DFT results

We ran DFT (PBEsol) on a neutral Va_O center (4-fold site) in tetragonal NbO4Zr (P-4m2, no. 115) (under -2.4% of biaxial strain in the (001) plane, 24-atom cell, from the pure elements) and found that its formation energy E_f is 4.2 eV.